Simulation summary

Task: estimate the r2SCAN+rVV10//rev-vdW-DF2 result for the reaction Ru(acac)2(CO)2* → Ru(CH3C(O)CHC(CH2)O)(acac)(CO)2* + H* on Ru(0001) precovered with 7.5 H per nm² (1.59 nm² cell, acac: acetylacetonate) (remark: the same calculation in rev-vdW-DF2 missed its lab check on clean surfaces' barriers; any barrier to entering the layer is left out).
Answer: energy of the transition state relative to the gas-phase reactant -3.19 eV

Q: What does transition-state theory on rev-vdW-DF2//r2SCAN+rVV10 give for the reaction CH3* + H* → CH4(g) (recombinative desorption) at two neighbouring rebonded atoms at a step's foot (Ge-CH3 and Ge-H) on otherwise H-saturated Si(001)(2×1) containing rebonded SB steps (4.73 nm² cell) (remark: r2SCAN+rVV10 missed its lab check on barriers; a state with two lone dangling bonds may have a lower, spin-polarized form)?
A: The log10 of the rate constant of crossing the barrier in s⁻¹ (400 °C) is -2.9, the log10 of the rate constant of crossing the barrier in s⁻¹ (600 °C) is 0.8, the log10 of the rate constant of crossing the barrier in s⁻¹ (800 °C) is 3.1 and the log10 of the rate constant of crossing the barrier in s⁻¹ (1000 °C) is 4.7.

Q: What does scalar-relativistic MP2 give for an isolated Cs⁰–Au⁰ atom pair (lowest electronic state found, classical scattering by the repulsive part of the potential, by centre-of-mass energy) (remark: not checked against measurements)?
A: The momentum-transfer cross section (at 100 eV) is 5.90 Å² and the momentum-transfer cross section (at 300 eV) is 3.93 Å².

Task: estimate the B2GP-PLYP-D3(BJ)//ωB97X-D3(BJ) result for the MoF4⁻ + NH2 channel of dissociative attachment to MoF4(NH2) in the gas phase (remark: not checked against measurements).
Answer: thermochemical threshold energy at 0 K 0.66 eV

Task: estimate the ωB97M(2) with measured sublimation enthalpies result for the reaction Mo(C6H6)(CO)3(g) + 3 N2O(g) → Mo(s) + C6H6(g) + 3 CO2(g) + 3 N2(g) (remark: the same calculation in ωB97M-V missed its lab check).
Answer: reaction enthalpy at 298 K -10.24 eV

Q: What does ωB97M-V//r2SCAN+rVV10 with a CCSD(T) cluster correction give for the reaction O-H* + Si(nPr)Cl3 → O-Si(nPr)Cl2* + HCl (first ligand exchange) on a-SiO2 with 4.1 OH/nm² (1.45 nm² cell) (remark: not checked against measurements; one patch of a glass that a learned potential made)?
A: The adsorption energy before reaction (negative if bound) is -0.85 eV, the reaction energy (from the separated reactants to the separated products) is -0.47 eV, the reaction energy (from the separated reactants to the adsorbed products, before desorption) is -0.73 eV and the desorption energy of the gaseous product is 0.26 eV.

Task: estimate the hybrid DFT (HSE06) result for Cr on Al's site in α-Al2O3 [R-3c] (remark: less sure for a partly filled d or f shell; a charge may not be stable; the carriers may be the host's own; the host's gap may be too narrow; this method missed its lab check).
Answer: transition level above valence band (+2/+1) 0.20 eV and transition level below conduction band (+2/+1) 7.91 eV

Task: estimate the ωB97X-D3(BJ) result for gaseous MnMe(CO)⁻ (quartet, anion of: carbonyl(methyl)manganese).
Answer: shortest Mn-C distance (center to ligand) 1.939 Å, longest Mn-C distance (center to ligand) 2.074 Å and C-Mn-C angle 180 degrees

Q: What does rev-vdW-DF2 on r2SCAN+rVV10 geometries give for the reaction Si-C + NH3 → Si-NH2 + H-C of one molecule with one Si-C bond in silicon oxycarbide (amorphous, 9 at% C, 0 at% H, model formula Si42C10O64) (at one 1.89 Å bond picked as typical, with the attacked Si bonded to 3 O and 1 C, and the leaving C to 4 Si at angles of 107°, 114° and 117° to the bond) (remark: the same calculation in r2SCAN+rVV10 missed its lab check on reaction energies; the glass is a bond-switching model)?
A: The reaction energy (from the free gas and the empty glass, negative if favourable) is 1.77 eV.

Q: What does rev-vdW-DF2 give for the reaction Ir(CH2CHCH2)3(g) + Al(CH3)3(g) → IrAl(s) + 6 C2H4(g) (remark: this method missed its lab check, putting depositions too far uphill)?
A: The electronic reaction energy is -0.49 eV, the reaction free energy with each gas at 1 bar (200 °C) is -3.40 eV, the reaction free energy with each gas at 1 bar (300 °C) is -3.97 eV and the reaction free energy with each gas at 1 bar (400 °C) is -4.52 eV.

Task: estimate the rev-vdW-DF2 result for CH2CHI on the (111) surface of iridium (remark: some starts fell apart, so it may be short-lived).
Answer: zero-point energy change on adsorption 0.04 eV, net Bader charge on the adsorbate 0.12 e, work function change on adsorption (one adsorbate per 1.03 nm²) -1.03 eV and highest harmonic wavenumber of the adsorbate 3078 cm-1

Task: estimate the r2SCAN+rVV10 result for silicon-doped wurtzite Al0.75Sc0.25N (6.25% of the cation sites) with 2.08% compensating cation vacancies ((0001) film at 0% biaxial strain, one quasi-random Al32Sc12Si3N48 cell).
Answer: density 3.349 g/cm³, effective polar phonon frequency (perpendicular to c) 617 cm-1 and effective polar phonon frequency (along c) 511 cm-1

Q: What does r2SCAN-D4//ωB97X-D3(BJ) give for the gas-phase dissociative ionization e⁻ + Ir(acac)(CO)2 → Ir(CO)2 + acac⁺ (rearranged) + 2 e⁻ (acac: acetylacetonato) (remark: not checked against measurements)?
A: The thermochemical threshold energy at 0 K is 13.12 eV.

Task: estimate the DFT (r2SCAN) result for an O atom (bonded to 1 Ga and 3 Zn; 3.34 Å from the defect) at interstitial H (charge -1; as H on metal; nearest metals Zn at 1.7 Å, Zn at 1.9 Å, Ga at 2.4 Å, Ga at 3.2 Å and Zn at 3.3 Å) in amorphous Ga-Zn oxide (Ga:Zn = 1:1) (remark: such values missed their lab check; a learned potential made the glass; usually not the lowest form at this charge).
Answer: quadrupole coupling C_Q of ¹⁷O 4.06 MHz and field-gradient asymmetry η 0.63

Task: estimate the DFT-PBEsol result for a single Pt adatom on Pt(110).
Answer: distance to the nearest Pt atom (at its lowest site) 2.62 Å, height above the clean surface's outermost atom (at its lowest site) 1.23 Å, Bader charge (at its lowest site) -0.08 e and magnitude of its Hirshfeld spin moment (at its lowest site) 0.00 μB

Task: estimate the HSE06 on r2SCAN+rVV10 geometries result for a slab model of the tetragonal ZrO2 (100) surface (P42/nmc, free-standing, 6 cation layers) (indexed on a 3.6 × 3.6 × 5.2 Å cell, bare) (remark: not checked against measurements; the film left that phase as it relaxed, and what it became depends on the search; the k-mesh can miss a band edge).
Answer: ionisation energy (mean of both faces) 6.74 eV, electron affinity (mean of both faces) 1.64 eV and computed band gap (counting any surface states) 5.10 eV

Task: estimate the RPBE on r2SCAN geometries result for W on Cu's site in CuAl2 [I4/mcm] (rich limits set by the pure elements or spontaneous vacancies, ignoring other compounds) (remark: not checked against measurements).
Answer: solution energy (Cu-rich, W from bulk W) 1.62 eV and solution energy (Al-rich, W from bulk W) 1.17 eV

Q: What does DFT (r2SCAN) give for a Ga atom (neighbours O at 1.85, 1.87, 1.87 and 1.88 Å; nearest metal In at 2.93 Å; 3.9 Å from the defect) at an O vacancy holding two H (charge +1; as two H on metals; the missing O was bonded to 1 Ga and 2 Zn; nearest metals Zn at 1.8 Å, Ga at 2.2 Å, Zn at 2.5 Å, Zn at 3.3 Å and Ga at 3.7 Å) in InGaZnO4 (amorphous, low density, 5.53 g/cm³) (remark: a learned potential made the glass; the structure isn't a minimum in HSE06; this form is never the stable one in HSE06)?
A: The net s spin on the atom (in its PAW sphere) is -0.001 electrons, the net p spin on the atom (in its PAW sphere) is -0.002 electrons and the net d spin on the atom (in its PAW sphere) is 0.002 electrons.

Task: estimate the r2SCAN with HSE06 band edges + a polaron self-interaction correction result for Ru incorporated on the Ga sublattice in wurtzite gallium nitride [P63mc, No. 186].
Answer: zero phonon line (hole capture at charge 0) 2.36 eV, relaxation energy (hole capture at charge 0) 0.55 eV, mean phonon energy (hole capture at charge 0) 71 meV, lower bound on the Huang Rhys factor (hole capture at charge 0) 7.7, classical barrier to nonradiative capture (hole capture at charge 0) 1.49 eV and emission width at 300 K (hole capture at charge 0) 0.50 eV

Q: What does B2GP-PLYP-D3(BJ)//ωB97X-D3(BJ) give for the gas-phase ion-pair formation e⁻ + SiMe3(nPr) → SiMe2(nPr)⁺ + CH3⁻ + e⁻ (remark: not checked against measurements)?
A: The thermochemical threshold energy at 0 K is 9.90 eV.

Task: estimate the HSE06 on r2SCAN geometries result for an O atom (bonded to 1 In and 3 Zn; 3.28 Å from the defect) at an O vacancy (charge 0; the missing O was bonded to 1 Ga and 3 Zn; nearest metals Zn at 1.4 Å, Zn at 1.6 Å, Zn at 2.0 Å, Ga at 2.5 Å and Zn at 2.9 Å) in amorphous InGaZnO_x (In/Ga/Zn molar ratio 1/3/6) (remark: such values missed their lab check; a learned potential made the glass).
Answer: quadrupole coupling C_Q of ¹⁷O 2.24 MHz

Task: estimate the ωB97M-V/SMD//B3LYP-D4 result for the first transition state in the aqueous cleavage of the Si-Ge bond of Si(GeH3)(OH)2-GeH3 (a cluster model of SiGe) by two HF (3 further explicit waters, etchant at 1 mol/L, its parts already together, associative path; at this point: Si-F forms).
Answer: Si-Ge Wiberg bond order (bond to the leaving group) 0.92, intrinsic atomic orbital charge on the central Si 1.14 e, intrinsic atomic orbital charge on the leaving Ge 0.19 e and Si-F Wiberg bond order (forming bond) 0.17

Q: What does B2GP-PLYP-D3(BJ)//ωB97X-D3(BJ) give for the gas-phase dissociative ionization e⁻ + MnCp → Mn⁺ + Cp + 2 e⁻ (remark: not checked against measurements)?
A: The thermochemical threshold energy at 0 K is 9.72 eV.

Q: What does DFT (r2SCAN) give for Gd-doped polar orthorhombic Hf0.5Zr0.5O2 (Pca2₁) with Gd on 12.5% of cation sites and charge-compensating vacancies on 3.12% of O sites ((111) film at 0% biaxial strain, one quasi-random Hf14Zr14Gd4O62 cell) (remark: not checked against measurements)?
A: The lattice constant a is 5.278 Å, the lattice constant b is 5.107 Å and the lattice constant c is 5.158 Å.